We ran r2SCAN on LaMgPd2Zn2 [P-3m1] and found that its unsigned quadrupole coupling constant (QCC) of Mg is 4.57 MHz, its highest nuclear quadrupole resonance frequency of magnesium is 1.37 MHz, its palladium electric field gradient (V_zz) is 6.84 ×10²¹ V/m², its quadrupole asymmetry parameter for palladium is 0.00, its unsigned quadrupole coupling constant (QCC) of Pd is 109 MHz and its highest nuclear quadrupole resonance frequency of palladium is 32.7 MHz. When LiGdSe2 [R-3m] is calculated with r2SCAN, the unsigned quadrupole coupling constant (QCC) of Gd is 46.2 MHz, the highest nuclear quadrupole resonance frequency of gadolinium is 23.1 MHz, the selenium electric field gradient (V_zz) is -0.43 ×10²¹ V/m² and the quadrupole asymmetry parameter for selenium is 0.03.